When Mn migration by the vacancy mechanism in IrO2 (space group P42/mnm) (on Ir's site, paired with a vacancy of Ir) is calculated with r2SCAN meta-GGA, the Bader charge on Mn at the saddle point is 1.98 e, the magnetic moment of Mn at the transition state is 2.52 μ_B, the saddle-point relaxation volume is -0.3 Å³ and the closest Mn-O contact in the saddle-point configuration is 1.77 Å.
When the point defect Mn$_\text{Mo}$ in molybdenum (space group Im$\bar{3}$m, cubic) (periodic simulation cell of 108 sites) is calculated with r2SCAN meta-GGA, the net Bader charge of manganese is 0.26 e, the minimum Mn-Mo distance is 2.75 Å, the off-centre shift of manganese relative to its lattice site is 0.00 Å, the nearest-neighbour coordination of manganese is 8, the defect relaxation volume is -1.6 Å³ and the isotropic part of the elastic dipole tensor is -2.8 eV.
We ran r2SCAN meta-GGA on an excess Mn atom in non-crystalline HfSiO$_4$ (total cell charge 0, mean over cells of the lowest-energy site) (remark: a learned potential made the glass) and found that its Mn Bader charge is 1.45 e and its total spin moment of the cell is 5 μ_B.